DFT results

## Zr$_6$C$_5$O (space group C2/m)
r2SCAN results
lattice constant a: 5.750 Å
lattice constant b: 9.957 Å
lattice constant c: 5.748 Å

## Fr2NaFeCl6 (space group Fm-3m), neutral Fe interstitial, 30-atom cell
HSE06 results
computed gap between filled and empty levels: 0.000 eV
net spin moment of the cell: 17 μB
largest spin moment on one atom: 3.974 μB

## Ag2H2F5 (space group Immm), (100) surface, 3.5 Å film
LDA results
computed band gap: 0.00 eV

## GaAs (space group P4$_2$/mnm), (100) face, 10.4 Å thick layer
LDA results
electron affinity: 4.29 eV
measured: GaAs (F-43m): electron affinity = 4 eV (single crystal, (100) face, photoemission yield spectroscopy)